Simulation summary

Calculations on AlGa4Sb5 (Cm, monoclinic) (+1.6% biaxial strain in the (11-20) plane) with r2SCAN yield an energy relative to the unstrained cell of 5.139 meV/atom and a mean in-plane stress, positive in tension of 1.808 GPa.
With PBEsol, we obtain for CuAuPd6 (P4/mmm, tetragonal) (-1.2% uniaxial strain along [001]) an energy relative to the unstrained cell of 0.696 meV/atom and a uniaxial stress, positive in tension of -1.183 GPa.